Calculated properties

formula; symmetry; theory; mean Bader basin volume (La) [Å³]; mean Bader basin volume (Ni) [Å³]; mean Bader basin volume (Si) [Å³]
LaNi5Si3; Cmcm; r²SCAN; 20.6; 12.9; 13.4